According to r2SCAN+rVV10, the reaction H2O(g) → OH* + H* (dissociative adsorption; OH goes to the Ga atom and H to the As atom) at two top atoms that face each other across a trough (bare Ga and bare As) on clean GaAs(110) (1.35 nm² cell) has a length of the new O-Ga bond in the product of 1.84 Å and a length of the new H-As bond in the product of 1.51 Å.